1. bcc-Mo asymmetric 52.2° Σ75 (3 -4 0)/(2 -11 10) grain boundary with C impurities, lowest-energy configuration found, 1.34 solute atoms/nm²: r2SCAN (remark: not checked against measurements) E_seg relative to the most stable site in bulk Mo, averaged per solute atom (negative if bound) -2.29 eV